{"compound": "TiTh2N4", "space_group": "Cmce", "method": "r2SCAN", "volume [Å³ per atom]": 14}
{"compound": "Zn4BeO5", "space_group": "Cmc21", "method": "the study of doping limits (r2SCAN, against HSE06's band edges)", "p-type doping limit above the valence-band top [eV]": 0.20, "n-type doping limit below the conduction-band bottom [eV]": -1.05}